First-principles data

molybdenum (110) surface with a quarter of its top-layer atoms replaced by cobalt
functional: r2SCAN+rVV10
remark: the added element's arrangement is assumed
WF: 4.56 eV

one Sc atom on suspended single-layer h-BN with a double vacancy, at the transition state for passing through
functional: r2SCAN+rVV10
atom-to-midplane distance of the sheet: 0.00 Å
Bader charge of Sc: 1.75 e
Hirshfeld spin population of Sc, N↑ − N↓: 0.33 μB
spin moment of the whole cell (N↑ − N↓): 1 μB
nearest-neighbor Sc–N distance: 1.93 Å
nearest-neighbor Sc–B distance: 2.26 Å

bare (0001) face of ruthenium, MoO2Cl2 adsorbed on a full inhibitor layer of aniline (bound by aniline → C6H6N* + ½ H2; 1.9 per nm²), 1.57 nm² cell, gas at 10 Pa
functional: transition-state theory on rev-vdW-DF2//r2SCAN+rVV10
remark: not checked against measurements; with estimated vibrations
log10 θ_eq of the intact molecule at 400 °C, neglecting reactions: 0.0

sp²-hybridized amorphous BN, reaction B-N + HF → B-F + H-N of one molecule with one B-N bond, at one 1.46 Å bond picked for a low transition state, with the attacked B bonded to 3 N, and the leaving N to 3 B at angles of 95° and 139° to the bond, at the transition state
functional: r2SCAN+rVV10
remark: the glass is a bond-switching model; the highest of 2 saddles
distance of the departing nitrogen atom from the attacked boron atom: 1.52 Å
distance from the molecule-derived F to the attacked B site: 2.80 Å
distance between the F of the molecule and the transferred H: 1.07 Å
distance of the transferred hydrogen atom from the leaving nitrogen atom: 1.43 Å

gaseous Nb(SH), name: (sulfanyl)niobium
functional: PBE0-D3(BJ)//ωB97X-D3(BJ)
remark: not checked against measurements
IE_v: 7.08 eV
adiabatic ionisation energy: 7.06 eV
EA_vert: 0.71 eV

amorphous HfO2 with 6.7×10¹⁴ OH/cm², reaction C2F3O2* + H* → CF3COOH at a full inhibitor layer of CF3COOH (bound by CF3COOH + OH* → C2O2F3* + H2O; 4.2 per nm²), 1.19 nm² cell
functional: transition-state theory on ωB97M-V//r2SCAN+rVV10
remark: r2SCAN+rVV10 missed its lab check on layers' densities and losses; an upper limit; one patch of a glass that a learned potential made
k_B T² d ln k_fwd/dT at 250 °C: 1.66 eV
log10 k_fwd (k_fwd in s⁻¹) at 250 °C: -3.2

(CH3)3CNH2 adsorbed on Ni(111)
functional: optB88-vdW//rev-vdW-DF2
remark: the same calculation in rev-vdW-DF2 missed its lab check
adsorption energy (negative values indicate binding): -1.33 eV
energy of formation from CH4(g), NH3(g) and H2(g): 1.27 eV

rutile TiO2 supercell (8 formula units) with 1 Sn substituting for Ti, (110) film clamped to the lattice of SnO2, space group Cm, the ideal rutile cell's axes a ≤ b, single domain at 0 K and fixed strain
functional: r2SCAN+rVV10 with PBEsol's Born charges and ε∞
remark: this method missed its lab check; the cell is polar, so this may be a frozen ferroelectric's response; undoped rutile TiO2 comes out much too soft
mean static dielectric constant ε_0: 68.9
static ε_r perpendicular to the film surface: 74.9
static relative permittivity along the a axis: 62.8
static dielectric constant along b: 62.8
static permittivity parallel to the c axis: 81.1

F in place of one Mo atom 2.3 Å below the Mo/Si-terminated tetragonal MoSi2(110) surface, F relaxes off the site
functional: RPBE on rescaled rev-vdW-DF2 geometries
remark: the same calculation in rev-vdW-DF2 missed its lab check on pure metals
E_sub (F from HF(g) − ½H2(g), Mo to Mo(s)): 4.41 eV
segregation energy relative to the equivalent site 4.6 Å below the surface (negative if this site is favored): -0.37 eV

one Fe atom on free-standing monolayer 1T-PtS2 with two S vacancies, one in each face and as close as they can be
functional: r2SCAN+rVV10
remark: not checked against measurements; the empty opening is metastable; leaving the opening costs more
through-sheet diffusion barrier from where the atom lands: 0.89 eV

rutile SnO2 (No. 136), substitutional Nb impurity at the Sn site (Nb_{Sn}), with the pure elements as reservoirs
functional: r2SCAN with HSE06 band edges
remark: not checked against measurements
defect formation energy E^f for a mid-gap Fermi level: -4.46 eV
q minimizing the formation energy E_f(q) at E_F = E_g/2 above the VBM: 1 e

α-quartz SiO2, substitutional As impurity at the O site (As_{O})
functional: DD-RSH-CAM
remark: this method missed its lab check on levels
spectral width of the emission at T = 300 K (h⁺ capture, initial q = -1): 0.74 eV

gas-phase reaction Nb(NtBu)(NEt2)3 + H2O → Nb(NtBu)(NEt2)2(OH) + HNEt2
functional: transition-state theory on r2SCAN-D4//PBE0-D3(BJ)
remark: not checked against measurements; the reactants first form a complex; the barrier from the reactants' complex may be much higher
log10 k_eff (s⁻¹) per molecule at 100 Pa co-reactant pressure and 200 °C: 2.7
log10 k_eff (s⁻¹) per molecule at 100 Pa co-reactant pressure and 300 °C: 2.5
log10 k_eff (s⁻¹) per molecule at 100 Pa co-reactant pressure and 400 °C: 2.3

the reaction Mo(NH2)F4* → Mo(HF)(NH)F3* on Mo/N-terminated β-Mo2N(001)
functional: optB88-vdW//rev-vdW-DF2
remark: this method puts whole depositions too far uphill
surface reaction energy ΔE, each adsorbate in its own cell: 1.14 eV

amorphous WO3 with 4.1 × 10¹⁴ OH/cm² (model of W native oxide), reaction O-H* + MoCl5 → O-MoCl4* + HCl at a full inhibitor layer of (dimethylamino)trimethylsilane (bound by SiMe3(NMe2) + H* → SiC3H9* + C2H7N; 2.7 per nm²), 1.46 nm² cell, gas at 10 Pa
functional: transition-state theory on HSE06-D3(BJ)//r2SCAN+rVV10
remark: not checked against measurements; a product has no bond to the surface, and might desorb; a surface atom is drawn up, over an unknown barrier; from a constrained structure, not a true saddle; its electronic state is in doubt; may be too low, as electrons probably enter the slab's coarsely sampled conduction band; one patch of a glass that a learned potential made; the true top may be higher; with estimated vibrations
log₁₀ of the net reaction rate per surface site (s⁻¹) at 250 °C, side reactions ignored: -20.2
log₁₀ of the net reaction rate per surface site (s⁻¹) at 400 °C, side reactions ignored: -15.7
log₁₀ of the net reaction rate per surface site (s⁻¹) at 550 °C, side reactions ignored: -12.9

β-Si3N4, interstitial Ti (Ti_{i}), in its lowest form at each charge
functional: r2SCAN
remark: the supercell may bias an open shell's anisotropy; not checked against measurements
min eig(P_ij), elastic dipole tensor, q = +1, E_F − E_VBM = 0 (positive for expansion): 4.5 eV
elastic dipole P_mid (intermediate eigenvalue, positive for outward expansion of the crystal), charge +1, E_F = VBM: 4.8 eV
maximum eigenvalue of the elastic dipole tensor P_ij for q = +1 and E_F = E_VBM (positive = expansive): 4.8 eV

Ge (Fd-3m) with Pb on 3.12% of the Ge sites (1.4×10²¹ cm⁻³), periodic array of neutral dopants, at the undoped r2SCAN lattice, no spin-orbit coupling, conduction band edge taken at L
functional: r2SCAN
remark: the same calculation in HSE06 missed its lab check; other states lie between the host-like edges; the band edge that is followed isn't the host's outermost in this method
calculated change in E_g with doping (host-like valence edge to host-like conduction edge): -0.073 eV

the gas-phase reaction MoCpMe(CO)3 + NH3 → MoMe(NH2)(CO)3 + CpH
functional: r2SCAN-D4//PBE0-D3(BJ)
remark: not checked against measurements; the barrier from the reactants' complex may be much higher
apparent enthalpy barrier of the single step at 298 K, relative to infinitely separated reactants: 186.8 kJ mol⁻¹

a free-standing (10-10) film of 3 cation layers cut from wurtzite (P63mc) GaN, bare
functional: HSE06 on r2SCAN+rVV10 geometries
remark: not checked against measurements
γ_surf (mean of both faces): 1.76 J/m2
E − E_bulk(wurtzite, P63mc): 603.5 meV per cation
abs. face-to-face vacuum-level offset: 0.00 eV

isolated neutral H–Xe atom pair, lowest electronic state found, relative to the separate atoms
functional: scalar-relativistic Hartree-Fock
remark: not checked against measurements
pair potential V(r) at r = 0.25 Å: 722.1 eV
pair potential V(r) at r = 0.3 Å: 487.7 eV
pair potential V(r) at r = 0.35 Å: 340.4 eV
pair potential V(r) at r = 0.4 Å: 245.8 eV
pair potential V(r) at r = 0.45 Å: 183.3 eV
pair potential V(r) at r = 0.5 Å: 140.5 eV

wurtzite GaN co-doped with Li (2.08% of cation sites) and Zr (4.17% of cation sites), stress-free, one quasi-random Ga45Zr2LiN48 cell, single domain
functional: r2SCAN
remark: not checked against measurements
stiffness matrix element C11: 337 GPa
stiffness matrix element C12: 130 GPa
stiffness matrix element C13: 99 GPa
stiffness matrix element C33: 357 GPa
stiffness matrix element C44: 91 GPa

amorphous In-Ga-O with In:Ga = 1:1, O atom (bonded to 1 In and 2 Ga at 1.85 to 2.05 Å), defect-free, quenched sample 1
functional: r2SCAN
remark: such values missed their lab check; a learned potential made the glass
nuclear quadrupole coupling constant C_Q of ¹⁷O: 5.74 MHz
quadrupolar asymmetry parameter η_Q: 0.26

substitutional N on the O site in amorphous Ga-Zn-O (Ga:Zn = 2:1), at an O site originally bonded to Ga at 1.84 Å, Ga at 1.88 Å, Zn at 1.96 Å, Fermi level at the conduction band minimum, against ½N2 and ½O2
functional: DD-PBE0
remark: a learned potential made the glass; not checked against measurements, and a related check on crystals missed; a single hole may be bound too weakly; one site in one model
formation energy in charge state 0: 4.83 eV

diamond cubic Si, interstitial Nb (Nb_{i}), charge +1, spin 1, about C3v symmetry, nucleus: Si with 4 Si at 2.33 to 2.46 Å and 1 Nb at 2.44 Å, 2.44 Å from the atom with the most spin
functional: DD-PBE0 on HSE06 geometries
remark: sensitive to the k-mesh
site spin magnetisation (Voronoi-cell integration): 0.041 electrons